With MACE-MPA-0 (machine-learned potential), we obtain for HfTa₈AlC₆ in P6̄m2 a shear modulus (Hill average) of 94.28 GPa, a Young's modulus (Hill average) of 253.2 GPa, an elastic constant C11 of 447.7 GPa, an elastic constant C12 of 209.5 GPa, an elastic constant C13 of 172.9 GPa and an elastic constant C33 of 419.1 GPa.
With PET-OMat-S (machine-learned potential), we obtain for SnSiO4 in C2221 a shear modulus (Hill average) of 17.47 GPa, a Young's modulus (Hill average) of 36.02 GPa, a Poisson's ratio (Hill average) of 0.031, a longitudinal speed of sound in a polycrystal of 3.276 km/s, a transverse speed of sound in a polycrystal of 2.280 km/s and an elastic Debye temperature of 284.9 K.
Calculations on RuPtAgAl in F-43m with PET-OMat-S (machine-learned potential) yield a shear modulus (Hill average) of 44.48 GPa, a Young's modulus (Hill average) of 123.1 GPa, an elastic constant C11 of 203.3 GPa, an elastic constant C12 of 162.7 GPa, an elastic constant C44 of 74.75 GPa and a Poisson's ratio (Hill average) of 0.384.
With PET-OMAD-S (machine-learned potential), we obtain for ZrTaHf₂N₄ in R3̄m a shear modulus (Hill average) of 135.2 GPa, a Young's modulus (Hill average) of 345.2 GPa, an elastic constant C11 of 428.1 GPa, an elastic constant C12 of 147.8 GPa, an elastic constant C13 of 201.1 GPa and an elastic constant C33 of 362.3 GPa.
With revPBE+D3, we obtain for In₂GaAs₃ in I4̄m2 a shear modulus (Hill average) of 28.01 GPa, a Young's modulus (Hill average) of 72.24 GPa, an elastic constant C11 of 100.1 GPa, an elastic constant C12 of 24.87 GPa, an elastic constant C13 of 45.38 GPa and an elastic constant C33 of 83.03 GPa.
With PET-OMat-S (machine-learned potential), we obtain for Fe₃CoPt₃Ni₅ in Pmmm a shear modulus (Hill average) of 108.9 GPa, a Young's modulus (Hill average) of 269.7 GPa, a Poisson's ratio (Hill average) of 0.238, a longitudinal speed of sound in a polycrystal of 5.000 km/s, a transverse speed of sound in a polycrystal of 2.932 km/s and an elastic Debye temperature of 421.9 K.
With GGA-PBE, we obtain for ScIn₂AlO₆ in R3 a shear modulus (Hill average) of 72.90 GPa, a Young's modulus (Hill average) of 191.4 GPa, an elastic constant C11 of 299.1 GPa, an elastic constant C12 of 149.4 GPa and an elastic constant C13 of 103.4 GPa.
Calculations on Ta₂Mo₃C₅ in P6̄m2 with SevenNet-l3i5 (machine-learned potential) yield a shear modulus (Hill average) of 156.7 GPa, a Young's modulus (Hill average) of 397.5 GPa, an elastic constant C11 of 469.7 GPa, an elastic constant C12 of 194.6 GPa, an elastic constant C13 of 147.6 GPa and an elastic constant C33 of 678.1 GPa.
With PET-OMat-S (machine-learned potential), we obtain for RuCoAs in P4/nmm a shear modulus (Hill average) of 77.65 GPa, a Young's modulus (Hill average) of 206.9 GPa, an elastic constant C11 of 284.3 GPa, an elastic constant C12 of 159.5 GPa, an elastic constant C13 of 144.6 GPa and an elastic constant C33 of 398.1 GPa.
Calculations on CaTiGa4 in P6/mmm with PET-OMat-S (machine-learned potential) yield a shear modulus (Hill average) of 31.08 GPa, a Young's modulus (Hill average) of 79.56 GPa, an elastic constant C11 of 103.6 GPa, an elastic constant C12 of 64.23 GPa, an elastic constant C13 of 36.08 GPa and an elastic constant C33 of 78.11 GPa.
With PET-MAD-S 1.6 (machine-learned potential), we obtain for CsGeFI₂ in P4/mmm a shear modulus (Hill average) of 14.53 GPa, a Young's modulus (Hill average) of 36.88 GPa, an elastic constant C11 of 51.67 GPa, an elastic constant C12 of 6.70 GPa, an elastic constant C13 of 13.89 GPa and an elastic constant C33 of 72.85 GPa.
With LDA, we obtain for Zn₂AsBr in P3m1 a shear modulus (Hill average) of 12.05 GPa, a Young's modulus (Hill average) of 32.96 GPa, an elastic constant C11 of 83.18 GPa, an elastic constant C12 of 59.80 GPa, an elastic constant C13 of 14.50 GPa and an elastic constant C33 of 56.27 GPa.
Calculations on ordered In₀.₅Ga₀.₅Se in P6₃mc with PET-MAD-S 1.6+D3(BJ) (machine-learned potential) yield a shear modulus (Hill average) of 17.03 GPa, a Young's modulus (Hill average) of 43.02 GPa, an elastic constant C11 of 80.58 GPa, an elastic constant C12 of 23.75 GPa, an elastic constant C13 of 11.05 GPa and an elastic constant C33 of 39.87 GPa.
Calculations on LiInPtSn in F4̄3m with PET-MAD-S 1.6 (machine-learned potential) yield a shear modulus (Hill average) of 16.92 GPa, a Young's modulus (Hill average) of 47.78 GPa, an elastic constant C11 of 98.28 GPa, an elastic constant C12 of 86.18 GPa, an elastic constant C44 of 32.65 GPa and a Poisson's ratio (Hill average) of 0.412.
With PET-OMat-S (machine-learned potential), we obtain for TaTiN₂ in Imm2 a shear modulus (Hill average) of 201.9 GPa, a Young's modulus (Hill average) of 494.1 GPa, a Poisson's ratio (Hill average) of 0.224, a longitudinal speed of sound in a polycrystal of 7.423 km/s, a transverse speed of sound in a polycrystal of 4.429 km/s and an elastic Debye temperature of 669.5 K.
With EAM (force field), we obtain for PtFeNi₂ in R3m a shear modulus (Hill average) of 52.51 GPa, a Young's modulus (Hill average) of 142.7 GPa, an elastic constant C11 of 270.2 GPa, an elastic constant C12 of 136.0 GPa, an elastic constant C13 of 106.2 GPa and an elastic constant C33 of 275.1 GPa.
Calculations on ordered SnS₁.₇₅Se₀.₂₅ in R3m with LDA yield a shear modulus (Hill average) of 27.81 GPa, a Young's modulus (Hill average) of 68.83 GPa, an elastic constant C11 of 83.19 GPa, an elastic constant C12 of 24.55 GPa and an elastic constant C13 of 21.12 GPa.
Calculations on Pb₂Si₆C₇Ge in P3m1 with MACE-MPA-0 (machine-learned potential) yield a shear modulus (Hill average) of 28.15 GPa, a Young's modulus (Hill average) of 78.04 GPa, an elastic constant C11 of 231.5 GPa, an elastic constant C12 of 68.44 GPa, an elastic constant C13 of 66.14 GPa and an elastic constant C33 of 172.0 GPa.
Calculations on SnGeBi₄Se₈ in C2/m with GFN1-xTB (tight binding) yield a shear modulus (Hill average) of 19.99 GPa, a Young's modulus (Hill average) of 53.29 GPa and a Poisson's ratio (Hill average) of 0.333.
With MACE-MPA-0 (machine-learned potential), we obtain for TiZr₂VN₄ in P4mm a shear modulus (Hill average) of 107.9 GPa, a Young's modulus (Hill average) of 279.9 GPa, an elastic constant C11 of 396.2 GPa, an elastic constant C12 of 186.8 GPa, an elastic constant C13 of 138.4 GPa and an elastic constant C33 of 360.2 GPa.
Calculations on NiAs₂O₆ in P3̄1m with r2SCAN+rVV10 yield a shear modulus (Hill average) of 101.8 GPa, a Young's modulus (Hill average) of 258.2 GPa, an elastic constant C11 of 421.0 GPa, an elastic constant C12 of 172.4 GPa, an elastic constant C13 of 85.15 GPa and an elastic constant C33 of 243.0 GPa.
With LDA, we obtain for cubic Cu2Se in Fm-3m a shear modulus (Hill average) of 2.29 GPa, a Young's modulus (Hill average) of 6.83 GPa, an elastic constant C11 of 110.8 GPa, an elastic constant C12 of 109.3 GPa, an elastic constant C44 of 4.56 GPa and a Poisson's ratio (Hill average) of 0.490.
With PET-OMat-S (machine-learned potential), we obtain for Mn₂NiAuSb₂ in R3m a shear modulus (Hill average) of 28.60 GPa, a Young's modulus (Hill average) of 77.49 GPa, an elastic constant C11 of 124.9 GPa, an elastic constant C12 of 69.20 GPa, an elastic constant C13 of 67.45 GPa and an elastic constant C33 of 141.9 GPa.
With rev-vdW-DF2, we obtain for Sb₂Te₂S in R3m a shear modulus (Hill average) of 25.77 GPa, a Young's modulus (Hill average) of 64.59 GPa, an elastic constant C11 of 83.27 GPa, an elastic constant C12 of 25.76 GPa and an elastic constant C13 of 30.54 GPa.